DFT results

[HISS] a Ga vacancy near the interface of HfO2 on GaN(0001), 6.1 Å into the GaN from interface 1, the Ga face, (0001), of GaN against HfO2, at a site bonded to 4 N (remark: one site in one model; a metastable level in HSE06; not converged with the cell's size; the same calculation in HSE06 missed its lab check): transition level above valence band of GaN (-2/-3) = 2.18 eV
[DFT-HSE06] H_i near the SiO2/GaN(1-100) interface, 5.3 Å into the GaN layer from interface 1, coordination 1 N (q = +1) and 3 Ga (q = -1) (remark: one site in one model; its depth differs with its charge; this method missed its lab check): transition level above valence band of GaN (+1/-1) = 2.78 eV, transition level below conduction band of GaN (+1/-1) = 0.43 eV, transition level above valence band of amorphous SiO2 (+1/-1) = 3.67 eV, transition level below conduction band of amorphous SiO2 (+1/-1) = 3.80 eV
[DFT-HSE06] an N vacancy with added H near the interface of Si3N4 on the polar faces of GaN, 1.4 Å into the amorphous Si3N4 from interface 2, the N face, (000-1), of GaN against Si3N4 (remark: one site in one model; one charge is only metastable; the passivant doesn't stay bonded at the defect; its depth differs with its charge; this method missed its lab check): transition level above valence band of GaN (+2/+1) = 4.39 eV
[HISS] V_Ga near the Al2SiO5/GaN(0001) interface, in GaN, 0.8 Å from interface 1 (GaN (0001), Ga face, against Al2SiO5), 3 N + 1 O neighbours (remark: one site in one model; a metastable level in HSE06; the defect moves or rebonds away from this site; includes a wider rearrangement of the stack; not converged with the cell's size; the same calculation in HSE06 missed its lab check): transition level above valence band of GaN (+3/+2) = 1.79 eV, transition level above valence band of GaN (+2/+1) = 1.60 eV
[TASK] Si on Ga's site with added H near the interface of Al2O3 on GaN(0001), in the GaN, 6.1 Å away from interface 1 with Al2O3, gallium face (0001) (remark: one site in one model; the passivant doesn't stay bonded at the defect; the same calculation in HSE06 missed its lab check): transition level above valence band of GaN (+2/0) = 1.98 eV
[DFT-r2SCAN] gallium vacancy in the vicinity of the interface between a pseudomorphic Al0.5Ga0.5N layer and GaN(0001), 6.2 Å into GaN from interface 1, Ga-polarity (0001) face of GaN touching Al0.5Ga0.5N, 4 bonds to N (remark: one site in one model; one charge is only metastable; the defect moves or rebonds away from this site; a broken-symmetry spin state; the same calculation in HSE06 missed its lab check): transition level above valence band of GaN (+2/+1) = -0.02 eV
[TASK] an Al vacancy near the interface of pseudomorphic Al0.25Ga0.75N on GaN(0001), 1.0 Å into the Al0.25Ga0.75N from interface 2, the N face, (000-1), of GaN against Al0.25Ga0.75N, at a site bonded to 4 N (remark: one site in one model; the defect moves or rebonds away from this site; the same calculation in HSE06 missed its lab check): transition level above valence band of GaN (+3/0) = 0.11 eV